DFT results

monoclinic AlHfN2Y (C2/m, no. 12) | r2SCAN+D3(BJ) | mean separation ⟨d⟩ between aluminum and its 3 closest neighbors: 2.074 Å | mean separation ⟨d⟩ between yttrium and its 3 closest neighbors: 2.454 Å